Simulation summary

- ThMn2Ga3 (No. 191): r2SCAN net magnetization 1.10 μB/atom
- InSeCl (No. 59): a calculation of effective masses (r2SCAN on HSE06+D3's structure, without spin-orbit coupling) (remark: or more) highest hole effective mass in any crystal direction 50 m₀
- Na4Ba5W7O28 (P2): r2SCAN density 5.62 g/cc, atomization energy per atom 6.06 eV per atom
- tetragonal Na2ZnSnS4: the Wannier-Mott model (on r2SCAN's masses and permittivity) a_exc (Wannier-Mott) 10.1 Å, Wannier-Mott exciton binding energy 0.161 eV
- K2PbO3 (No. 36): r2SCAN, for one domain at 0 K absolute c-axis piezoelectric strain coefficient d33 5.3 pC/N
- K2Zn(CO3)2 (No. 12): r2SCAN net magnetization 0.00 μB/atom
- Lu2TaAlC2 (No. 194): r2SCAN, from the optical spectrum free-carrier plasma energy 4.66 eV
- CaCdPI (No. 186), gap: HSE06, wavelength: 589, thickness: 500: an independent-particle absorption spectrum (r2SCAN, shifted to HSE06's gap) theoretical blueshift of the optical absorption onset from the electronic band gap 0.04 eV, index of refraction at 589 nm 2.80, Δn at 589 nm 0.258